Computed values

Task: estimate the BEEF-vdW on rev-vdW-DF2 geometries result for an ordered monolayer of the sulfonic acid C8H18O3S (R-SO3H → RSO3* + H*, R = octyl, H* on a surface anion) on (001) face of bare monoclinic ZrO<sub>2</sub> (surface density 3.73 molecules per nm², 1 in each cell) (remark: this kind of calculation missed its lab check; such changes were mostly too negative; the surface may rebuild to a lower form).
Answer: work function shift relative to the uncoated surface, from the vacuum potential step in the absence of band bending -0.88 eV

Q: What does optB88-vdW on rev-vdW-DF2 geometries give for an ordered monolayer of the carboxylic acid C12H25NO2 (R-COOH → RCOO* + H*, R = 11-aminoundecyl, H* on a surface anion) on clean anatase TiO<sub>2</sub>(101) surface (surface density 2.58 molecules per nm², 1 in each cell) (remark: this kind of calculation missed its lab check; such changes were mostly too negative)?
A: The work function shift relative to the uncoated surface, from the vacuum potential step in the absence of band bending is -1.32 eV.